Crystal, Space group, Theory, Remark, Result
FSeY, #194, DFT-PBEsol, without LO-TO splitting, maximum zone-center phonon frequency (no LO-TO splitting) 345 1/cm
CHf4NSi2, #164, optB86b-vdW, -, electronic density of states near the Fermi level (within about 0.2 eV) 0.342 states/eV per atom